Calculated properties

r2SCAN+U gives CsRbCuF4 (Cmcm, no. 63) a V/N of 18.0 Å3/atom.
r2SCAN predicts that Ti8CN3 (C2/m) has a Drude plasma frequency of 3.23 eV, a root-mean-square Fermi velocity of 2.89 ×10⁵ m/s, a product of electrical resistivity ρ and carrier mean free path λ of 14.5 ×10⁻¹⁶ Ω m², an ω_p,min of 3.06 eV, a largest principal plasma frequency of 3.34 eV and a ρ × λ (best axis) of 13.6 ×10⁻¹⁶ Ω m².
r2SCAN predicts that MoCrNiIr (Pmmm) has a 4d orbital population per Mo atom (occupied states) of 5.3, a centre of gravity of the occupied Mo 4d states with respect to the Fermi energy of -3.17 eV, a 3d orbital population per Cr atom (occupied states) of 5.1, a centre of gravity of the occupied Cr 3d states with respect to the Fermi energy of -2.20 eV, a 3d orbital population per Ni atom (occupied states) of 8.7 and a centre of gravity of the occupied Ni 3d states with respect to the Fermi energy of -2.36 eV.
r2SCAN gives NaCrAsO (Pmma, no. 51) a CIE L* of 62, a CIELAB a* of 0.00, a colour coordinate b* of -4 and a C* of 4.
r2SCAN predicts that Fe3Co4Si (I4/mmm, no. 139) has a μ_0M_s of 2.04 T and a spin polarization ratio at the Fermi level of 27 %.
r2SCAN+U+rVV10 predicts that Cs3KCr2Br9 (P-3m1, no. 164) has a mean Bader charge on cesium atoms of 0.86 e, a mean Bader charge on potassium atoms of 0.81 e, a mean Bader charge on chromium atoms of 1.41 e and a mean Bader charge on bromine atoms of -0.69 e.
r2SCAN+rVV10 gives GeSbSe2I (C2/m, no. 12) a mean Bader charge on germanium atoms of 0.76 e, a mean Bader charge on antimony atoms of 1.00 e, a mean Bader charge on selenium atoms of -0.66 e and a mean Bader charge on iodine atoms of -0.43 e.
r2SCAN+U shifted to the HSE06 gap gives Ni5Te2O12 (C2, no. 5) a n(0) of 2.24, an electronic dielectric constant of 5.03, a 589 nm refractive index of 2.49, a zero-frequency electronic birefringence Δn(0) of 0.147, a birefringence (λ = 589 nm) of 0.212 and a photon energy hν at the 1 per micron onset of direct absorption of 1.81 eV.
r2SCAN predicts that HfNi3Pt4 (I4/mmm, no. 139) has a CIE L* of 79, a CIELAB a* of 0.00, a colour coordinate b* of -2 and a C* of 2.
r2SCAN predicts that Zr8NbBi2 (C2/m, no. 12) has an unscreened plasma energy of the conduction electrons of 2.03 eV, a smallest principal Drude plasma energy ħω_p of 1.72 eV, a lowest volume plasmon energy E_p of 16.99 eV, a LSPR quality factor −ε′/ε″ (λ = 633 nm) of 0.04, an α_s (opaque sample) of 41 % and a VLT (10 nm film) of 21 %.
r2SCAN+rVV10 gives Ag2GaGeSe4 (I-4, no. 82) a ratio of absorption cross-section to particle volume for a small sphere suspended in water at wavelengths of 400 to 700 nm of 7.8 μm²/μm³ and a ratio of absorption cross-section to particle volume for a small sphere suspended in water at wavelengths of 700 to 1350 nm of 3.6 μm²/μm³.
r2SCAN predicts that Ho5Ir3 (P63/mcm, no. 193) has a ⟨V_Bader⟩(Ho) of 17.4 Å3 and a ⟨V_Bader⟩(Ir) of 31.2 Å3.